DFT results

Calculations on Ti at the coherent twin boundary of a Σ3 (111)[1-10] symmetric tilt bicrystal of fcc Rh (substituting for Rh, 3.2 solute atoms per nm²) with LAK + Landauer transport (remark: the same calculation in r2SCAN missed its lab check on pure metals' clean boundaries; may not be converged) yield a specific resistance added to the clean boundary's of 0.183 fΩ m², a specific resistance of 0.250 fΩ m², a mean electron reflection probability of 35.9 % and a Landauer conductance per area of 1.434 ×10¹⁵ S/m². Calculations on the ligand transfer F* + SiCl4 → Cl* + SiFCl3, which hands Cl to a top Al atom (originally bonded to 3 O and 3 F; already with 1 Cl in place of as many F) on fluorinated α-Al2O3(0001), with 15.3 F per nm² (1.37 nm² cell) with ωB97M-V//r²SCAN+rVV10 (remark: r2SCAN+rVV10 missed its lab check on barriers; a higher saddle may lie on the way; a surface atom is also pulled from its site) yield an activation barrier (from the adsorbed state) of 2.83 eV, a transition-state energy (relative to the separated reactants) of 2.47 eV, a reverse barrier (from the adsorbed products) of 0.99 eV and an overall barrier (largest rise from any state to a later one, desorption included) of 2.83 eV.